Cl6 H2 V1 in C2, #5 was studied in r2SCAN+U+rVV10, where its E_f equals -0.93 eV/atom.

Within r2SCAN, Ag1 La1 Sn2 in Cmcm, #63 is found to have a reflectance at a wavelength of 450 nm of 54 %, a reflectance at a wavelength of 550 nm of 55 %, a reflectance at a wavelength of 633 nm of 52 % and a reflectance at a wavelength of 650 nm of 52 %.

Cu9Se8 in R3m was studied in r2SCAN, where its computed electronic band gap equals 0.00 eV.

B1 C2 La2 in C2/m, #12 was studied in r2SCAN, where its CIELAB lightness L* equals 53, its colour parameter a* equals 3, its CIELAB b* equals -4 and its C* value in CIELAB color space equals 5.

Within r2SCAN+rVV10 shifted to the HSE06 gap, KNpSn2Cl8 in P-1 is found to have an absorption threshold for vertical transitions at α = 1 μm⁻¹ of 3.92 eV, a computed optical absorption onset relative to Eg of 0.61 eV, an absorption threshold for vertical transitions at α = 10 μm⁻¹ of 4.99 eV, a 589 nm absorption coefficient due to k-conserving transitions of 0.00 per μm and an ideal PCE at 0.5 μm absorber thickness (direct transitions only) of 0.7 %.

Ca1 Pt1 Zn11 in C2/m, #12 was studied in r2SCAN, where its main component Vzz of the EFG tensor at Ca equals -1.13 ×10²¹ V/m², its calcium electric field gradient (EFG) asymmetry parameter equals 0.01, its magnitude of e²qQ/h at the Ca site equals 1.11 MHz and its maximum calcium nuclear quadrupole resonance (NQR) frequency equals 0.238 MHz.

V2PtN in Cmcm was studied in r2SCAN, where its E_f equals -0.94 eV/atom.

B2 Fe1 Rh5 Y2 in P4/mbm, #127 was studied in r2SCAN, where its saturation magnetization equals 0.38 T and its spin polarization at the Fermi level equals -17 %.

Within r2SCAN+U, Ba1 Ni2 O15 Sc8 in Cmc2_1, #36 is found to have a minimum scandium–oxygen bond distance d_min of 2.02 Å, a minimum nickel–oxygen bond distance d_min of 2.07 Å and a minimum barium–oxygen bond distance d_min of 2.78 Å.

Within r2SCAN, Ga1 Ru2 Zr1 in P4/mmm, #123 is found to have an average volume per atom of 15.3 A^3/atom.

In1 O6 Tl3 in R-3, #148 was studied in r2SCAN, where its average net Bader charge per Tl atom equals 1.61 e, its average net Bader charge per In atom equals 1.96 e and its average net Bader charge per O atom equals -1.13 e.

Within r2SCAN, LaSn4 in Imma is found to have a main component Vzz of the EFG tensor at La of 5.79 ×10²¹ V/m², a lanthanum electric field gradient (EFG) asymmetry parameter of 0.53, a magnitude of e²qQ/h at the La site of 28.9 MHz and a maximum lanthanum nuclear quadrupole resonance (NQR) frequency of 6.00 MHz.